the GeH3-SiH3 + H2SO5 reaction in water (Ge–Si bond oxidation, cluster model of SiGe) (extra explicit H2O: 3, etchant: 1 M and preassociated, oxidation: single-step) was studied in ωB97M-V/SMD//B3LYP-D4 (remark: this method missed its lab check; ωB97M-V's barriers for Ge and SiGe are far above those from measured etch rates), where its effective activation Gibbs energy at 25 °C (maximum rise above the lowest preceding minimum, reactants included) equals 131.5 kJ mol⁻¹ and its log10 of the pseudo-first-order Eyring rate constant per bond in s⁻¹ at 25 °C and 1 mol/L preassociated etchant equals -10.2.
Within ωB97M-V//ωB97X-D3(BJ), gaseous GaMe3(thf) (name: trimethyl(tetrahydrofuran)gallium) is found to have a C 2p AO contribution to the ionized MO (vertical ionization) of 74 %, a Ga 4p AO contribution to the ionized MO (vertical ionization) of 10 %, a H 1s AO contribution to the ionized MO (vertical ionization) of 6 %, a C 2s AO contribution to the ionized MO (vertical ionization) of 5 % and a root-mean-square (RMS) radius of the orbital from which the electron is removed in vertical ionization of 2.0 Å.
The reaction Ge-Se + HF → Ge-F + H-Se of one molecule with one Ge-Se bond in a-GeSe2 (for one 2.44 Å Ge–Se bond chosen for its low-energy transition state, attacked Ge coordinated by 2 Se, leaving Se by 2 Ge, Ge–Se–Ge angle 94°) was studied in r2SCAN on r2SCAN+rVV10 geometries (remark: barely checked against measurements; a learned potential made the glass; probably about 0.2 eV too low, to judge by coupled cluster on molecules; the attacked bond doesn't fully break), where its E(TS) − E(free molecule) − E(empty glass) equals 0.52 eV and its barrier to reaction from the molecule's energetically most favourable state beside the bond equals 0.80 eV.
Within r²SCAN, θ-CuAl2 with Ag substituted on Cu sites at the (112)[1-10] symmetric tilt grain boundary (Cu substitutional site, 1.5 Å off the boundary plane, 1 solute/0.83 nm²) (remark: not checked against measurements) is found to have an energy change on moving the solute from a substitutional site in bulk CuAl2 to the segregation site of -0.32 eV.
Within GGA-PBEsol, a single Ag adatom on diamond(111) passivated by one H per top-layer C atom (remark: the same calculation in r2SCAN+rVV10 missed its lab check on barriers; a barrier under about 0.01 eV isn't resolved) is found to have an E_a for hopping along the fast-diffusion direction of 0.007 eV.
Within PBEsol ΔSCF on r2SCAN+rVV10 geometries, a surface Pd atom (bonded to 9 Pd, and to O of the adsorbate; 0.1 Å above the adsorbate-free surface's top heavy atom) beside intact adsorbed MoO2Cl2 on bare Pd(111) (coverage 0.95 per nm²) (remark: its lab check passed, but had no case like this; at best metastable, as a reacted form is lower) is found to have a binding energy of the Pd 3d5/2 photoemission line (zero at the Fermi level, calibrated using one measured line) of 334.99 eV and a Pd 3d5/2 CLS relative to the substrate component of -0.10 eV.
Within r²SCAN, an O atom (bonded to 3 In and 1 Ga; 3.15 Å from the defect) at an O vacancy with one H 2.8 Å away (charge -1; as H on metal; the missing O was bonded to 2 In and 2 Ga; the metals nearest to the vacant site are In at 1.8 Å, Ga at 1.9 Å, In at 2.2 Å, Ga at 2.5 Å and Ga at 3.6 Å) in a-InGaO (In:Ga = 2:1) (remark: such values missed their lab check; a learned potential made the glass; metals trap two of the electrons, and in HSE06 such forms are almost never as stable as charge +1; includes a lasting rearrangement of the glass) is found to have an oxygen-17 quadrupolar coupling C_Q of 1.95 MHz and an EFG asymmetry parameter η of 0.47.
Within rev-vdW-DF2, the splitting of adsorbed CHOH into adsorbed HCO and one hydrogen adatom on the silicon-terminated (210) face of HfSi (axis lengths b < c < a) (remark: this method missed its lab check) is found to have an activation barrier relative to the adsorbed reactant of 0.75 eV.